First-principles data

| crystal | space group | method | remark | energy relative to the Ama2 structure [meV/atom] |
|---|---|---|---|---|
| CrBrI2 | Cmcm | rev-vdW-DF2+U | not the ground state; doubtful: it includes the strain energy of another functional's geometry | -4.43 |